DFT results

According to HISS, Au incorporated on the Si sublattice in 3C-SiC (F-43m) (net spin moment: 2 μB for charge +1, 3 μB for charge 0) (remark: such values missed their lab check) has a PL FWHM (0 K, electron capture, initial charge +1) of 0.34 eV and an emission FWHM at 0 K for hole capture in charge state 0 of 0.32 eV. At the DFT (r2SCAN) level, C incorporated on the O sublattice in ordered Hf0.5Zr0.5O2 (Pc) (O site, 1 Hf + 2 Zr neighbours at a mean 2.11 Å, net moment 1 μB at charge +1 and 0 μB at charge 0, metastable form at charge +1) (remark: one charge is never the lowest (negative U); the host also self-traps holes; such values missed their lab check) shows an emission FWHM at 0 K for hole capture in charge state 0 of 0.51 eV. According to HISS, a vacancy–H defect pair (V_Ga–H_i) in β-Ga2O3 (Ga sublattice position coordinated by 4 O atoms, mean separation 1.84 Å, total spin magnetization 2 μB (charge state 0), 1 μB (charge state -1), metastable state of the 0 defect) (remark: one charge is never the lowest (negative U); the spin is unsure; such values missed their lab check) has a PL FWHM (0 K, electron capture, initial charge 0) of 0.65 eV. At the HISS level, a Lu–Lu defect pair (Lu_Hf–Lu_Hf) in monoclinic HfO2 (P21/c) (spin state with total moment 1 μB for defect charge -1 and 0 μB for defect charge -2, metastable form of the defect at charge -2) (remark: one charge is never the lowest (negative U); the pair isn't bound at some charges; such values missed their lab check) shows a PL FWHM (0 K, electron capture, initial charge -1) of 0.54 eV. At the DFT (r2SCAN) level, a substitutional In atom in diamond (C) (net spin moment: 1 μB for charge 0, 0 μB for charge -1) (remark: such values missed their lab check) shows a PL FWHM (0 K, electron capture, initial charge 0) of 0.26 eV. At the HISS level, Pt incorporated on the Ga sublattice in GaP (net spin moment: 2 μB for charge +1, 3 μB for charge 0) (remark: the spin is unsure; such values missed their lab check) shows a PL FWHM (0 K, electron capture, initial charge +1) of 0.15 eV. At the hybrid DFT (HSE06) level, a Ga–Cr defect pair (Ga_Si–Cr_i) in Si (net spin moment: 4 μB for charge +1, 5 μB for charge 0) (remark: such values missed their lab check) shows a PL FWHM (0 K, electron capture, initial charge +1) of 0.09 eV.